Simulation summary

HSE06+D3 predicts that a two-dimensional crystal of PtS₂Cl₂ (C2/m) (4-layer) has a calculated smallest valence-to-conduction band gap at the same k-point of 1.390 eV. r²SCAN gives a neutral chromium vacancy in GaCo₂Cr (P4/mmm) (32 atoms per supercell) an average outward displacement of the defect's nearest neighbors of -0.035 Å and a largest displacement of a host atom of 0.062 Å. SG4 predicts that V3FeN (Cmcm) has a volume per atom of 10.8 Å3/atom. r²SCAN gives a neutral sulfur vacancy (site 2 of 4) in Zn₃Cd₃S₄Te₂ (P3m1) (36-atom supercell, referenced to the pure elements) a formation energy E_f of 3.38 eV. HSE gives a neutral oxygen vacancy (site 1 of 3) in GaYO₃ (C2/c) (40-atom supercell, referenced to the pure elements) a formation energy E_f of 5.23 eV. HISS+SOC predicts that the Pb₄MgSe₅ (1 0 0) surface (C2/m) (d_slab = 18.3 Å) has a calculated bandgap of 0.95 eV. r²SCAN predicts that the In₂Ni₂Ca (1 0 0) surface (I4/mmm) (d_slab = 8.6 Å) has a density of states within about 0.2 eV of the Fermi energy of 0.644 states/eV per atom. GGA-PBEsol predicts that the Mg₂STe (11-20) surface (R3m) (d_slab = 12.8 Å) has a surface formation energy of 0.34 J/m2.